{"formula": "hydroxylated m-ZrO2(-111) at a bridging OH coverage of 4.5 nm⁻²", "case": "C atom (bonded to 2 H, C and S) of intact adsorbed BuSH, at a coverage of 0.75/nm²", "xc": "r2SCAN ΔSCF on r2SCAN+rVV10 geometries", "remark": "not checked against measurements; at best metastable, as a reacted form is lower; a bond of the surface opens", "core-level C 1s binding-energy shift (relative to C bonded to 2 H, C and S in gaseous BuSH) [eV]": -1.17, "initial-state part of the C 1s shift (relative to C bonded to 2 H, C and S in gaseous BuSH) [eV]": 0.09, "final-state (screening) part of the C 1s shift (relative to C bonded to 2 H, C and S in gaseous BuSH) [eV]": -1.26}